Calculated properties

We ran r²SCAN+D3(BJ) on C4H10N4O2 (space group P-1, No. 2) (1 GPa) (remark: doubtful: the cells may differ in a second way, such as a distortion that only some of them made, so their differences needn't come from the stated change) and found that its mh* (harmonic average over directions) is 5.349 m0. We ran r2SCAN on SrPbW2O8 (space group I-4) and found that its mh* (harmonic average over directions) is 2.228 m0. When BTe (space group Fmm2) is calculated with GLLB-SC (remark: doubtful), the mh* (harmonic average over directions) is 0.291 m0. We ran r2SCAN on Mg3Be4S3Te4 (space group R3m) and found that its mh* (harmonic average over directions) is 0.486 m0. When LuF3 (space group P63/mmc) is calculated with PBEsol (remark: doubtful: two programs disagree under PBEsol), the mh* (harmonic average over directions) is 2.152 m0. When InS (space group Pnnm) (+4.5% shear strain between [010] and [001]) is calculated with r2SCAN, the mh* (harmonic average over directions) is 0.552 m0, the elastic strain energy is 2.889 meV/atom and the stress in shear is 0.831 GPa. We ran TPSS on tetragonal potassium niobate (under +5.4% shear between [110] and [001]) (remark: doubtful) and found that its mh* (harmonic average over directions) is 1.505 m0. We ran PBEsol on 6H-silicon carbide (under +1.8% shear between [11-20] and [1-100]) and found that its mh* (harmonic average over directions) is 0.694 m0, its elastic strain energy is 1.988 meV/atom and its stress in shear is 3.385 GPa. When SiC (6H, P63mc) is measured, the hole mass is 1 m_e (p-type, Hall measurements). When Föppl-structure lithium peroxide is calculated with PBEsol+D3(BJ) (remark: doubtful), the mh* (harmonic average over directions) is 2.492 m0. We ran AK13 on C6H6AlIO2 (space group P-1, No. 2) (0.5 GPa) (remark: doubtful) and found that its mh* (harmonic average over directions) is 4.479 m0. We ran r2SCAN on AgH2OCl (space group Pmma) (-2% biaxial strain in the (001) plane) (remark: doubtful) and found that its mh* (harmonic average over directions) is 1.150 m0. We ran GLLB-SC on In4Ga2Se5S (space group P3m1, No. 156) (4 GPa) and found that its mh* (harmonic average over directions) is 0.227 m0. When C6H7NO3 (space group P21/m) is calculated with LDA (remark: doubtful), the mh* (harmonic average over directions) is 2.588 m0. When Al3Se2S (space group P3m1, No. 156) is calculated with r²SCAN+D3(BJ), the mh* (harmonic average over directions) is 0.565 m0, the polycrystalline shear modulus in the Voigt-Reuss-Hill approximation is 19.55 GPa, the aggregate Young's modulus Y (VRH) is 48.80 GPa, the C11 is 108.1 GPa and the C12 is 28.97 GPa. When BaPb2Te3 (space group P-3m1, No. 164) (-1% equibiaxial strain in (0001)) is calculated with AM05, the mh* (harmonic average over directions) is 0.265 m0, the elastic strain energy is 1.227 meV/atom and the mean in-plane stress (negative in compression) is -0.499 GPa. When TiGeO4 (space group I41/amd, No. 141) is calculated with r2SCAN (remark: doubtful), the mh* (harmonic average over directions) is 1.390 m0. We ran GLLB-SC on Mg4SSe3 (space group Amm2, No. 38) ((001) plane strained biaxially by +3.6%, remaining dimensions unchanged) and found that its mh* (harmonic average over directions) is 0.789 m0. When Ag4AlGa3Te8 (space group C2, No. 5) is calculated with r2SCAN, the mh* (harmonic average over directions) is 0.201 m0. When ScInTe3 (space group Cmc21, No. 36) is calculated with TASK, the mh* (harmonic average over directions) is 0.528 m0. When K4LiCuAsBi (space group Cm, No. 8) is calculated with r2SCAN (remark: doubtful), the mh* (harmonic average over directions) is 1.688 m0. We ran LAK on Pb7Se6Te (space group C2/m, No. 12) (remark: doubtful) and found that its mh* (harmonic average over directions) is 0.161 m0. We ran r²SCAN+D3(BJ) on C4H4TlI3N2 (space group P-1, No. 2) (uniaxial strain ∥ [010]: -0.75%) (remark: doubtful) and found that its mh* (harmonic average over directions) is 3.112 m0. We ran PBEsol on Na2CdBr4 (space group Cmmm, No. 65) (uniaxial strain ∥ [001]: -2.25%) (remark: doubtful) and found that its mh* (harmonic average over directions) is 1.478 m0. When Y2CrAlO6 (space group P4/mmm, No. 123) is calculated with mTASK (remark: not the ground state), the mh* (harmonic average over directions) is 1.631 m0 and the max. atomic spin moment ms is 2.908 Bohr magnetons. We ran BEEF-vdW on LuBiO4 (space group I41/a, No. 88) and found that its mh* (harmonic average over directions) is 2.706 m0. When C3H3IO2 (space group Cmce, No. 64) (1 GPa) is calculated with rVV10, the mh* (harmonic average over directions) is 2.465 m0. We ran rev-vdW-DF2 on SnPt2O6 (space group C2/m, No. 12) (under +4.5% shear between [001] and [010]) and found that its mh* (harmonic average over directions) is 2.077 m0, its elastic strain energy is 4.525 meV/atom and its stress in shear is 2.578 GPa. When C14H4S12 (space group P-1, No. 2) (+3% [010] uniaxial strain, lateral dimensions fixed) is calculated with r²SCAN+D3(BJ) (remark: doubtful: the cells may differ in a second way, such as a distortion that only some of them made, so their differences needn't come from the stated change), the mh* (harmonic average over directions) is 1.367 m0, the elastic strain energy is 1.360 meV/atom and the longitudinal stress in uniaxial tension (+) or compression (−) is 0.625 GPa. When NaCaSbCl6 (space group P312, No. 149) is calculated with HSE06 (remark: doubtful), the mh* (harmonic average over directions) is 1.757 m0. When SrCu2O2 (space group I41/amd, No. 141) is calculated with PBEsol, the mh* (harmonic average over directions) is 0.658 m0. When PdS2Br6 (space group P-1, No. 2) is calculated with HSEsol (remark: doubtful), the mh* (harmonic average over directions) is 1.086 m0. When C10H6Ga2F4N4 (space group C2/m, No. 12) is calculated with r²SCAN+rVV10 (remark: doubtful), the mh* (harmonic average over directions) is 4.183 m0.